* gas-phase reaction NbCl5(py) → NbCl5 + pyridine, py: pyridine: a collision-limit estimate on ωB97M(2)//PBE0-D3(BJ) (remark: not checked against measurements) log10 of the upper limit to the high-pressure-limit rate constant (s⁻¹) at 200 °C 5.8, log10 of the upper limit to the high-pressure-limit rate constant (s⁻¹) at 300 °C 8.0, log10 of the upper limit to the high-pressure-limit rate constant (s⁻¹) at 400 °C 9.6
* TS2 (Si–N hydrolysis assisted by H$_3$PO$_4$, Si nitride model cluster Si(NH$_2$)$_3$-NH$_2$, aqueous phase), 3 further explicit waters, etchant at 1 mol/L, associative path; at this point: H transfer: B3LYP-D4/C-PCM silicon–nitrogen separation along the bond to the leaving group 1.919 angstrom, abs(ν$_{imag}$) 832 cm-1
* Nb in Im-3m, free-standing 0.5 nm thick (100) film, 3 atomic layers: DFT-r2SCAN (remark: this method missed its lab check on elements' work functions) work function Φ 3.63 eV
* clean InP(110), reaction Mg (adatom) + In (top layer) → Mg (top layer) + In (adatom) (an adatom's exchange into the top layer), 1.47 nm² cell: r²SCAN+rVV10 (remark: not checked against measurements; its electronic state is in doubt) activation barrier 0.86 eV, activation energy for the back reaction 1.58 eV, overall kinetic barrier (largest cumulative energy climb between any state and a later one) 0.86 eV
* the gas-phase reaction [GaHCl2]2 → 2 GaHCl2: a collision-limit estimate on r²SCAN-D4//PBE0-D3(BJ) (remark: not checked against measurements) log10 of the upper limit to the high-pressure-limit rate constant (s⁻¹) at 200 °C 7.1, log10 of the upper limit to the high-pressure-limit rate constant (s⁻¹) at 300 °C 9.1, log10 of the upper limit to the high-pressure-limit rate constant (s⁻¹) at 400 °C 10.4
* gallium mononitride, complex formed by P incorporated on the N sublattice and Ge incorporated on the Ga sublattice (P$_\text{N}$–Ge$_\text{Ga}$), net charge +1 e: DFT-r2SCAN average net Bader charge of 3 nitrogen atoms at a distance of 2.4 Å from the defect centre -1.60 e, average net Bader charge of 3 gallium atoms at a distance of 2.8 Å from the defect centre 1.46 e, Bader charge of one Ga atom 3.0 Å from the defect center 1.63 e, average net Bader charge of 4 gallium atoms at a distance of 3.3 Å from the defect centre 1.62 e, average net Bader charge of 2 gallium atoms at a distance of 3.8 Å from the defect centre 1.62 e, average net Bader charge of 2 gallium atoms at a distance of 4.0 Å from the defect centre 1.62 e
* amorphous In-Ga-Zn oxide (In:Ga:Zn = 1:3:2), O atom (bonded to 1 In, 2 Ga and 1 Zn; 2.83 Å from the defect) at an O vacancy holding one H (charge +1; as H on metal; the missing O was bonded to 3 Ga and 1 Zn; nearest metals Ga at 1.8 Å, Ga at 2.2 Å, Ga at 2.3 Å, Zn at 2.3 Å and Ga at 2.9 Å): HSE06 on r²SCAN geometries (remark: such values missed their lab check; a learned potential made the glass) ¹⁷O quadrupole coupling C_Q (eQV_zz/h) -2.17 MHz
* hcp Ru (10$\bar{1}$3)[1$\bar{2}$10] symmetric tilt grain boundary containing N, lowest-energy interstitial site, one solute atom per 0.67 nm²: DFT-r2SCAN (remark: this method missed its lab check) segregation energy relative to an interstitial site in bulk Ru (negative = favorable segregation) -1.35 eV
* bare Si(100), with buckled dimers (p(2×2)), surface Si atom (bonded to 4 Si, and to Zr of the adsorbate; 1.5 Å below the adsorbate-free surface's top heavy atom) beside reacted ZrCl4 (split into Cl2Zr (on Si) and 2 × Cl (on Si)), coverage 0.85 per nm²: r²SCAN+rVV10 (remark: other products may be lower) minimum bond distance r$_{min}$(Si–Si) 2.32 angstrom, longest Si–Si bond 2.43 angstrom, r(Si_surf–Zr_ads) 2.98 angstrom
* As dangling bond bonded to three Ga in the HfO$_2$/GaAs(110) interfacial region, 1.3 Å into the GaAs from interface 1, the upper (110) face of GaAs against HfO2, total charge 0, reaction: As• + H2 → As-H + H: HISS (remark: one path at one site in one model; the released atom ends up bonded, not free; an end point may not be fully relaxed; not checked against measurements) energy of the transition state relative to the neutral passivated site alone and a free H atom -0.48 eV, energy of the final state relative to the neutral passivated site alone and a free H atom -0.63 eV
* adsorbate-free (10$\bar{1}$0) surface of wurtzite-type ZnO, reaction MoO2Cl* → MoO2* + Cl* (further dissociation; following MoO2Cl2 → MoO2Cl* + Cl*; the grafted Mo is bonded to two O of the surface), in-plane supercell area 1.34 nm²: ωB97M-V//r²SCAN+rVV10 (remark: not checked against measurements) activation barrier 0.47 eV, activation energy for the back reaction 0.15 eV
* 4H-SiC (P63mc) with Sb on 2.08% of the C sites (1.0×10²¹ cm⁻³), periodic array of neutral dopants, site beside 4 Si (hexagonal), at the undoped r2SCAN lattice, site symmetry 3m, no spin-orbit coupling: HSE06 on r²SCAN geometries (remark: this method missed its lab check; another form is close in energy, and other methods may prefer it) optical effective mass of the undoped host in the rigid-band approximation at the same electron concentration 0.421 m_e, unscreened Drude plasma frequency of the pure host with equivalent rigid-band electron doping 1.82 eV
* AlPd in P2$_1$3, vacancies created by randomly removing Pd atoms, defect-to-lattice-site ratio 6.2:100, corresponding to 12% of the palladium positions: LDA on PBEsol geometries Fermi-level DOS per atom 0.29 states/(eV atom)
* 4H-carborundum, complex formed by N in an interstitial position and N in an interstitial position (N$_\text{i}$–N$_\text{i}$), 4H polytype, charge -1, spin 1/2, about C1 symmetry, nucleus: C with 2 N at 1.38 to 1.40 Å and 2 Si at 1.84 to 1.86 Å, 1.38 Å from the atom with the most spin: DFT-HSE06 (remark: this charge is never the stable one) isotropic HFCC for ¹³C -15.3 MHz, axial component b of the carbon-13 hyperfine tensor (A∥ = a + 2b) 8.96 MHz, N↑ − N↓ in the atom's Voronoi cell 0.071 electrons, s contribution to the site's PAW-sphere spin magnetisation -0.001 electrons, local p-channel spin population (PAW-sphere projection) 0.033 electrons
* alpha-Al2O3 in R-3c, Be on Al's site: DFT-HSE06 (remark: not checked against measurements) 300 K emission peak width (FWHM) for capture of a CBM electron by the 0 charge state 0.82 eV
* Cr substituting for Se in free-standing monolayer 2H-MoSe$_2$: rev-vdW-DF2 (remark: a lower bound, as the guest's own compounds aren't counted; not checked against measurements) formation energy of the neutral defect, Mo-rich, relative to body-centred cubic Cr 3.16 eV, formation energy of the neutral defect, Se-rich, relative to body-centred cubic Cr 4.08 eV
* O_i in a-In-Ga-O (In:Ga = 1:1), at a site where it rests at charge 0 as a peroxide ion, with O bonded to Ga at 1.92 Å, Ga at 2.08 Å, In at 2.56 Å, and O bonded to Ga at 2.07 Å, In at 2.12 Å, Fermi level at the conduction band minimum, against ½O2: HISS (remark: a learned potential made the glass; not checked against measurements, and a related check on crystals missed; a single hole may be bound too weakly; one site in one model) energy of formation for charge state -1 0.23 eV
* pair of bare Ru(0001) and, as its reference, amorphous Ta$_2$O$_5$ with 4.7 OH/nm², initial uptake of bis(acetylacetonato)dicarbonylruthenium with no inhibitor, precursor gas at 10 Pa: transition-state theory on r²SCAN+rVV10 (no better than guessing on published processes) (remark: this method missed its lab check on sticking probabilities; first steps on ideal surfaces, not a film's selectivity; one patch of a glass that a learned potential made; the limits are for a further step that takes 1 s or no time; the slab has a lower form; this approach missed its lab check on selectivity; uptake on Ru(0001) may be too high; uptake on Ta2O5 may be too low) lower bound on log10 of the ratio of uptake rates, Ru(0001) to Ta$_2$O$_5$, at 150 °C 0.0, orders of magnitude by which uptake on Ru(0001) is faster than on Ta$_2$O$_5$ at 150 °C, upper limit 5.0
* post-reactive complex for MoO$_2$Cl$_2$ + AlH(CH$_3$)$_2$ → MoH(O)$_2$Cl + Al(CH$_3$)$_2$Cl (ligand exchange, gas phase), multiplicity: singlet: r²SCAN-D4//ωB97X-D3(BJ) (remark: not checked against measurements) relative enthalpy at 298 K (vs. separated reactants) -149.8 kJ mol⁻¹
* disilicon dinitride oxide in Cmc2$_1$, Cr incorporated on the Si sublattice (Cr$_\text{Si}$): DFT-HSE06 (remark: less sure for a partly filled d or f shell; a charge may not be stable; the carriers may be the host's own; the host's gap may be too narrow; this method missed its lab check) (-2/-4) thermodynamic transition level above the valence band edge 6.39 eV, (-2/-4) thermodynamic transition level below the conduction band edge 0.20 eV
* aqueous conversion of [In(C2H7NO)(OH)(H2O)3]²⁺ (distorted octahedral, singlet, ligand bound by 1 alcohol OH and 1 amine N, protonated at coordinated alcohol O) to [In(C2H8NO)(OH)2(H2O)3]²⁺ (octahedral, singlet, ligand bound by 1 alcohol OH, protonated at amine N and coordinated alcohol O), balanced by liquid water; ligand, in any protonation state: ethanolamine: ωB97M-V/SMD//B3LYP-D4 with no outer waters (remark: not checked against measurements) standard free energy change ΔG° at 25 °C 12.7 kJ mol⁻¹
* adsorbed SiN on Al/Sc-terminated Al$_3$Sc(111): rev-vdW-DF2 minimum bond length from adsorbed-species nitrogen to surface aluminum 1.94 angstrom, minimum bond length from adsorbed-species nitrogen to surface scandium 2.08 angstrom, minimum bond length from adsorbed-species silicon to surface aluminum 2.60 angstrom, adsorbate N–Si bond length 1.82 angstrom
* α-cristobalite SiO$_2$(101) surface with 4.9 single silanols/nm², etch step (*O)3Si(OCH3) + HF(g) → (*O)3SiF + CH3OH(g) (HF replacing OCH3), A$_{cell}$ = 1.63 nm²: r²SCAN+rVV10 product Si-F bond length (new bond) 1.58 angstrom
* second transition state in the aqueous cleavage of the Si-Ge bond of SiH2(GeH3)-GeH3 (a cluster model of SiGe) by water (helped by F⁻), 3 further explicit waters, etchant at 1 mol/L, direct path with no adduct; at this point: H transfer: B3LYP-D4/C-PCM silicon–germanium separation along the bond to the leaving group 4.138 angstrom, abs(ν$_{imag}$) 1336 cm-1
* isolated neutral N–Rh atom pair, state: lowest found, energy reference: free atoms: scalar-relativistic CCSD(T) (remark: not checked against measurements) energy relative to the separated atoms at R = 0.15 Å 10328.7 eV, energy relative to the separated atoms at R = 0.2 Å 6072.1 eV, energy relative to the separated atoms at R = 0.25 Å 3807.9 eV, energy relative to the separated atoms at R = 0.3 Å 2484.6 eV, energy relative to the separated atoms at R = 0.35 Å 1686.9 eV, energy relative to the separated atoms at R = 0.4 Å 1189.6 eV
* decomposition of surface-bound AlHCl$_2$ to surface-bound AlHCl and chlorine adatom on Ir(111): RPBE//rev-vdW-DF2 (remark: a bond is so stretched that an adsorbate may be little more than its pieces) E$_a$ from the adsorbed reactant 0.38 eV
* an interstitial H2 molecule in amorphous InGaZnO4 of low density (5.53 g/cm³), mean over sites beside voids: DD-PBE0 + transition-state theory with r²SCAN prefactors (remark: a learned potential made the glass; not checked against measurements) lg of the lowest-barrier H$_2$ → metal–H + hydroxyl rate in s⁻¹, 0 charge state, 100 °C 2.7, lg of the lowest-barrier H$_2$ → metal–H + hydroxyl rate in s⁻¹, 0 charge state, 250 °C 5.2, lg of the lowest-barrier H$_2$ → metal–H + hydroxyl rate in s⁻¹, 0 charge state, 400 °C 6.5
* monoclinic (P21/c) HfO2 with Mg on 3.12% of the cation sites and compensating vacancies on 1.56% of the O sites, clamped to the polar phase's (111) plane at -2% biaxial strain, in its own lowest orientation, one quasi-random Hf31MgO63 cell: DFT-PBEsol (remark: not checked against measurements; the monoclinic phase is strongly distorted) min(a$_{pc}$, b$_{pc}$, c$_{pc}$) 5.019 angstrom, intermediate-length cell edge in the pseudocubic setting 5.138 angstrom, longest edge of the pseudocubic cell 5.333 angstrom
* monoclinic hafnium(IV) oxide, Cu in an interstitial position (Cu$_\text{i}$), charge 0, spin 1/2, about C1 symmetry, nucleus: Hf with 7 O at 2.05 to 2.24 Å, 4.83 Å from the atom with the most spin: DFT-HSE06 (remark: this charge is never the stable one) N↑ − N↓ in the atom's Voronoi cell 0.012 electrons, s contribution to the site's PAW-sphere spin magnetisation 0.001 electrons, atomic d spin population ρ$_d$ (PAW sphere) 0.010 electrons
* gas-phase reaction MoO2Br2 + SiF(OH)(OSiH3)2 → MoO(OSiF(OSiH3)2)(OH)Br2, second reactant: a molecular model of a silanol beside a fluoride; surface modeled: silica: ωB97M-V//ωB97X-D3(BJ) (remark: not checked against measurements) enthalpy change from reactants to products at 298 K -21.5 kJ mol⁻¹, reaction free energy ΔG at 100 °C and 1 bar 61.4 kJ mol⁻¹, reaction free energy ΔG at 200 °C and 1 bar 83.4 kJ mol⁻¹, reaction free energy ΔG at 300 °C and 1 bar 105.2 kJ mol⁻¹, reaction free energy ΔG at 400 °C and 1 bar 126.7 kJ mol⁻¹
* aqueous equilibrium [YF4(H2O)3]⁻ + F⁻ ⇌ [YF5(H2O)]²⁻ + 2 H2O: LC-ωPBE-D3(BJ)/SMD//B3LYP-D4 with no outer waters (remark: the same calculation in ωB97M-V/SMD missed its lab check; the method's mean absolute error on like measurements is 8.8 log units) log K for binding at 25 °C 13.4
* reaction PbOF$_2$(g) + e⁻ → PbF$_2$(g) + O⁻(g): PBE0-D3(BJ)//ωB97X-D3(BJ) (remark: not checked against measurements) thermochemical threshold E$_{th}$(0 K) -0.91 eV